Computed values

amorphous Si$_3$N$_4$, surface groups: 4.3 NH$_2$/nm² + 4.3 NH/nm², reaction N-H* + HfCl4 → N-HfCl3* + HCl at a full inhibitor layer of 1,2,4-triazole (bound by triazole + NH2* → C2H2N3* + NH3; 3.4 per nm²), 1.16 nm² supercell, gas pressure 10 Pa; transition-state theory on r2SCAN+rVV10 (remark: not checked against measurements; its edge-sharing tetrahedra may be unusually reactive; one patch of a glass that a learned potential made; the slab has a lower form; with estimated vibrations); Arrhenius activation energy of the surface reaction starting from the adsorbed state at 250 °C 2.04 eV; log10 of the prefactor of the reaction from the adsorbed state in s⁻¹ at 250 °C 13.1; log10(k/s⁻¹) from the adsorbed state at 250 °C -6.5; log10(k$_{rev}$/s⁻¹) at 250 °C 8.1; −k$_B$ d ln k$_{des}$/d(1/T) of the gaseous product at 250 °C 0.31 eV; lg(A/s⁻¹), desorption of the gaseous product, T = 250 °C 15.8
methylated amorphous SiO2 (a model of SiOCH), with 2.8 Si-CH3 and 1.4 OH per nm², carrying the product of O-H* + Ru(PhEt)(Et-chd) → O-Ru(PhEt)(Et-chd·H)*, reaction Ru(PhEt)(Et-chd·H)* + H2 → Ru(Et-chd·H)(H2)* + PhEt (with further changes of bonds), 1.45 nm² supercell, gas pressure 10 Pa; transition-state theory on ωB97M-V//r2SCAN+rVV10 (remark: not checked against measurements; a lower path may exist; a structure isn't fully relaxed; an unconfirmed saddle; one patch of a glass that a learned potential made; the saddle may be that of another motion; the slab may have a lower form; with estimated vibrations); Arrhenius activation energy of the surface reaction starting from the adsorbed state at 250 °C 1.21 eV; log10(k/s⁻¹) from the adsorbed state at 250 °C -2.0; log10 of the reaction probability at 250 °C -13.9
hydroxylated monoclinic ZrO2(-111), with 4.5 bridging OH per nm², reaction O-H* + MoO2Cl2 → O-MoO2Cl* + HCl at a full inhibitor layer of bis(dimethylamino)dimethylsilane (bound by SiMe2(NMe2)2 + H* → SiC4H12N* + C2H7N; 2.3 per nm²), 1.33 nm² cell, gas at 10 Pa; transition-state theory on r2SCAN+rVV10 (remark: not checked against measurements; an unconfirmed saddle; the reference layer relaxed to a lower form; with estimated vibrations); Arrhenius activation energy of the surface reaction starting from the adsorbed state at 400 °C 1.74 eV; log10 of the prefactor of the reaction from the adsorbed state in s⁻¹ at 400 °C 11.0; log10(k/s⁻¹) from the adsorbed state at 400 °C -2.1; log10 of the reaction probability at 400 °C -16.9
bare Ru(0001), reaction [C4H10O3P]H* + HfCl4 → [C4H10O3P]HfCl3* + HCl at a full inhibitor layer of butylphosphonic acid (bound by BuPO3H2 → PC4H10O3* + ½ H2; 5.7 per nm²), 1.57 nm² cell, gas at 10 Pa; transition-state theory on rev-vdW-DF2//r2SCAN+rVV10 (remark: not checked against measurements; a higher saddle may lie on the way; an unconfirmed saddle; the reference layer relaxed to a lower form; with estimated vibrations); Arrhenius activation energy of the surface reaction starting from the adsorbed state at 250 °C 1.40 eV; log10(k/s⁻¹) from the adsorbed state at 250 °C -1.5; log10 of the reaction probability at 250 °C -17.5